Computed values

compound & system & functional & remark & nuclear quadrupole coupling constant C_Q of ⁶⁷Zn [MHz] & EFG asymmetry parameter η \\
\hline
low-density amorphous InGaZnO4 (5.24 g/cm³) & Zn atom (bonded to 5 O at 2.00 to 2.18 Å), quenched structure 2, no defects & r2SCAN & such values missed their lab check; a learned potential made the glass; the sign means little, as η is near 1 & -20.2 & 0.94 \\